Calculated properties

Task: estimate the DFT-HSE06 result for cubic double perovskite ScPb2TaO6 (3 GPa).
Answer: computed direct band gap 3.667 eV and harmonic mean of the directional hole effective masses 0.453 mₑ

Task: estimate the WC result for cubic NiMgAs in F-43m (lattice fixed to that of NiZnAs).
Answer: net magnetic moment μ 0.00 Bohr magnetons per atom

Q: What does AM05 give for orthorhombic Cs2Na2HfS4 in C222?
A: The me* is 0.48 mₑ.

Task: estimate the SOGGA result for orthorhombic Ti3V2Hf3 in Immm.
Answer: average DOS within approximately ±0.2 eV of the Fermi level 1.918 states/eV per atom

Task: estimate the PBEsol+DMFT result for MnCo3Pt2Ni2 in P-4m2.
Answer: maximum PM-phase persistent d-shell moment 3.517 μ_B and maximum equal-time d-shell moment 3.694 μ_B

Q: What does DFT-PBEsol give for tetragonal Fe5Pt3 in I4/mmm?
A: The stiffness matrix element C13 is 175.8 GPa, the stiffness matrix element C33 is 279.2 GPa, the stiffness matrix element C44 is 94.02 GPa, the max. atomic spin moment ms is 2.778 μ_B, the VRH Poisson's ratio is 0.341 and the longitudinal acoustic velocity (polycrystalline average) is 4.745 km/s.

Task: estimate the BEEF-vdW result for trigonal SnZnS2 in P3m1.
Answer: average volume per atom 26.4 Å^3/atom

Task: estimate the HSE06+D3(BJ) result for orthorhombic C4H4I2ZnN2 in Imma (remark: doubtful: it includes the strain energy of another functional's geometry).
Answer: E_form -0.16 eV/atom

Q: What does vdW-DF give for tetragonal FeSbO4 in I4_1md (remark: doubtful: it includes the strain energy of another functional's geometry)?
A: The E_form is -1.25 eV/atom.

Q: What does DFT-PBEsol give for tetragonal FeRu5Si4 in P4/mmm (remark: not the ground state)?
A: The average volume per atom is 12.4 Å^3/atom.

Task: estimate the GFN1-xTB (tight binding) result for trigonal TaSi4C5 in P3m1.
Answer: average DOS within approximately ±0.2 eV of the Fermi level 0.318 states/eV per atom

Q: What does rev-vdW-DF2 give for ZrSSe in P63mc (on the lattice of SnSSe)?
A: The computed direct band gap is 1.147 eV.

Task: estimate the DFT-HSE06 result for monoclinic MgAgAlSe3 in Cm.
Answer: computed VBM–CBM gap 1.84 eV

Q: What does HSE06+D3(BJ) give for ZrTe2 in P63mc?
A: The average DOS within approximately ±0.2 eV of the Fermi level is 0.167 states/eV per atom.

Q: What does DFT-r2SCAN give for monoclinic Zr2PtNiSi4 in Pm (+3% (100) biaxial strain, out-of-plane dimension fixed)?
A: The average DOS within approximately ±0.2 eV of the Fermi level is 0.503 states/eV per atom, the elastic strain energy is 26.16 meV/atom and the direction-averaged in-plane stress σip (positive for tension) is 8.291 GPa.

Task: estimate the DFT-HSE06 result for tetragonal BaCu2SnGe in I4mm.
Answer: average volume per atom 22.2 Å^3/atom